Calculated properties

O vacancy with added H and F near the interface of amorphous Al2O3 on bixbyite In2O3(001), at a depth of 0.0 Å from interface 1 in bixbyite In$_2$O$_3$ | DFT-HSE06 (remark: one site in one model; not checked against measurements) | passivation reaction energy (negative if exothermic) exchanging atoms with H2 molecules and F2 molecules (Fermi level at mid-gap of bixbyite In2O3) -6.10 eV | passivation reaction energy (negative if exothermic) from HF (Fermi level at mid-gap of bixbyite In2O3) -3.20 eV
B_S in free-standing monolayer 1T-SnS$_2$ | DFT-HSE06 (remark: the same atoms are lower as another defect; such sites, shapes and spins missed their lab check) | M$_{tot}$ (spin only, q = 0) 1 μ_B | separation between the B atom and its closest neighbour, S, for q = 0 1.82 Å | Bader charge of the B atom in charge state 0 0.23 e | M$_{tot}$ (spin only, q = -1) 0.0 μ_B | separation between the B atom and its closest neighbour, S, for q = -1 1.89 Å | Bader charge of the B atom in charge state -1 0.09 e
transition state of the gas-phase ligand exchange Ir(acac)(CO)2 + BH3 → IrH(CO)2 + BH2OC(CH3)(CHC(CH3)(O)), singlet path, step 2 of 2; acac: acetylacetonate | ωB97X-D3(BJ) | distance between the B and O atoms that become bonded in the reaction 1.47 Å | Mayer bond order (MBO) of the B–O bond created during the reaction 0.89
an S vacancy near the interface of amorphous SiO2 on monolayer MoS2, 1.5 Å into the monolayer MoS2 from interface 1, total charge +2, reaction: H in the S vacancy + H on a nearby anion → the vacancy + H2 | HISS (remark: one path at one site in one model; the H2 is bound to the site; not checked against measurements) | forward activation energy 0.32 eV | reverse barrier 0.10 eV | energy difference between final and initial states, E$_f$ − E$_i$ 0.22 eV
surface reaction NH$_3$_ads → NH$_2$_ads + H_ads on Ru(10$\bar{1}$5) with 5.9 × 10¹⁴ cm⁻² of preadsorbed C$_2$H$_5$, 1.35 nm² surface supercell | RPBE//rev-vdW-DF2 (remark: the layer has a lower arrangement that the search missed; the layer rearranges into a higher form than its reference, and a lower one may exist; the search may have missed a lower arrangement of the layer; the reactant is unbound in this method, so this means little) | E$_{TS}$ − E$_{IS}$, with the adsorbed reactant as initial state 1.03 eV
amorphous InZnO_x (In/Zn = 5/1), O atom (bonded to 3 In; 3.40 Å from the defect) at an O vacancy holding one H (charge +1; as H on metal; the missing O was bonded to 3 In and 1 Zn; nearest metals In at 2.0 Å, Zn at 2.5 Å, In at 2.6 Å, In at 2.8 Å and In at 3.0 Å) | DFT-r2SCAN (remark: not checked against measurements; a learned potential made the glass; without the cell's charged background, about 0.2 eV higher per unit of positive charge; with the core hole its sign may differ) | initial-state O 1s core-level shift (CLS) from the mean O binding energy in the defect-free film 0.15 eV | O 1s BE shift (initial state only, same atom, defective minus pristine) -0.01 eV
reaction MoH2(cyclo[C(CHCH3)CHCHCHCH])(EtCp)* → MoH2(EtCp)* + cyclo[C(CHCH3)CHCHCHCH]* on Mo(110) | rev-vdW-DF2 (remark: this method missed its lab check) | E$_{TS}$ − E$_{IS}$, with the adsorbed reactant as initial state 0.23 eV
Si(100)-(2×1):H with one H on each dimer atom, etch step (*Ge)2(*SiH)SiF + HF(g) → (*Ge)(*SiH)SiF2 + *GeH (HF breaking the Si-Ge back bond; Ge in place of two of the site's Si neighbours), surface unit cell of 1.18 nm² | RPBE//r2SCAN+rVV10 (remark: not checked against measurements) | energy of adsorption before the reaction step (negative if bound) -0.07 eV | reaction energy ΔE$_r$ from the isolated reactants to the product -0.24 eV
gaseous Ru(EtCp)Et(CO), name: carbonyl(ethyl)(ethylcyclopentadienyl)ruthenium | ωB97M-V//ωB97X-D3(BJ) | Ru(4d) character of the hole left by vertical ionisation 76 % | C(2p) character of the hole left by vertical ionisation 15 % | r.m.s. radius of the orbital that loses an electron on vertical ionisation 1.4 Å
Hf on W's site beside an adatom of H in free-standing monolayer 2H-WS2 | rev-vdW-DF2 (remark: the same atoms are lower as another defect; a lower bound, as the guest's own compounds aren't counted; not checked against measurements) | neutral defect formation energy under W-rich conditions, with Hf referenced to hcp Hf and H to H$_2$ gas 0.04 eV | neutral defect formation energy under S-rich conditions, with Hf referenced to hcp Hf and H to H$_2$ gas -2.45 eV
monoclinic HfO$_2$, C dopant on an O site ($\mathrm{C_{O}}$), O site with 3 Hf ligands, mean bond length 2.08 Å, net spin moment 1 μB when the charge is +5 and 0 μB when it is +4 | DFT-HSE06 (remark: it has rearranged away from the named sites; one charge is never the lowest (negative U); one vibration describes it poorly; from an extrapolated curve; such values missed their lab check) | Huang–Rhys factor S for relaxation in charge state +5 from the geometry of charge state +4 62
lateral C diffusion within the coincidence-lattice interface of Rh(111) on Ti-terminated TiN(111), 16:13 coincidence cell, rotation angle 13.9°, TiN strained by -0.4% and -0.4% | DFT-r2SCAN (remark: this method missed its lab check; an idealized interface) | E$_m$ of interstitial C along [$\bar{1}$01] 2.15 eV | E$_m$ of interstitial C along [1$\bar{2}$1] 2.15 eV
LaAuIn (space group P$\bar{6}$2m, No. 189), relaxed using the r2SCAN functional | DFT-r2SCAN | areal ballistic conductance for transport normal to the (0001) plane 0.370 ×10¹⁵ S/m² | areal ballistic conductance for transport normal to the (10$\bar{1}$0) plane 0.194 ×10¹⁵ S/m² | areal ballistic conductance for transport normal to the (11$\bar{2}$0) plane 0.194 ×10¹⁵ S/m² | areal ballistic conductance for transport normal to the (10$\bar{1}$1) plane 0.341 ×10¹⁵ S/m²
gaseous In2(C5H9O2)2(Et)4 (C5H9O2 has SMILES [O-]CC1CCCO1), from the crystal with space group P21/c, 4 formula units per primitive cell, hypothetical packing copied from the Al analogue | rev-vdW-DF2 | dipole moment magnitude 0.65 D | average In–O bond length 2.357 Å | average In–C bond length 2.184 Å
gas-phase reaction Ta((CH3)3CN)(N(CH3)2)3 → TaH((CH3)3CN)(N(CH3)2)2 + CH3NCH2 | CCSD(T)//PBE0-D3(BJ) (remark: not checked against measurements) | 298 K enthalpy of reaction 183.7 kJ/mol
In(CH$_3$)$_3$ + HCl → In(CH$_3$)$_2$Cl + CH$_4$ (gas-phase protonolysis) | transition-state theory with Eckart tunneling on ωB97M-V//ωB97X-D3(BJ) (remark: this method missed its lab check on rates) | log10 of the bimolecular rate constant in cm³/(molecule·s) at 100 °C (high-pressure limit) -15.4 | log10 of the bimolecular rate constant in cm³/(molecule·s) at 200 °C (high-pressure limit) -15.0 | log10 of the bimolecular rate constant in cm³/(molecule·s) at 300 °C (high-pressure limit) -14.7 | log10 of the bimolecular rate constant in cm³/(molecule·s) at 400 °C (high-pressure limit) -14.4